Calculated properties

Within r2SCAN+rVV10, AlSbO3 (#19) is found to have an average electron effective mass of 1.70 mₑ.
Within r2SCAN+U, VK4F6 (#167) is found to have an average spin moment per V atom including induced moments of 3 μB.